First-principles data

a-InGaZnO4 (cooling rate 270 K/ps), O atom (bonded to 1 In, 1 Ga and 2 Zn; 2.62 Å from the defect) at an O vacancy holding one H (charge +1; as H on metal; the missing O was bonded to 1 In and 2 Zn; nearest metals Zn at 1.8 Å, In at 2.2 Å, Zn at 2.3 Å, In at 2.8 Å and Ga at 3.1 Å); r2SCAN meta-GGA (remark: such values missed their lab check; a learned potential made the glass; includes a lasting rearrangement of the glass; the sign means little, as η is near 1); quadrupole coupling C_Q of ¹⁷O -3.24 MHz; field-gradient asymmetry η 0.94